r²SCAN on HSE06 geometries gives C on O's site in α-Al2O3 in R-3c (charge -1, spin 1/2, about C2 symmetry) a spin population summed over all Al atoms of 0.10 electrons, a spin population summed over all C atoms of 0.74 electrons and a spin population summed over all O atoms of 0.17 electrons.